Calculated properties

Q: What does LAK on r2SCAN geometries give for an In atom (bonded to 6 O at 2.09 to 2.63 Å) in amorphous In-Ga-Zn oxide (In:Ga:Zn = 2:1:2) (defect-free, quenched sample 2) (remark: such values missed their lab check, which had only other elements; a learned potential made the glass)?
A: The ¹¹⁵In quadrupole coupling C_Q (eQV_zz/h) is -269 MHz.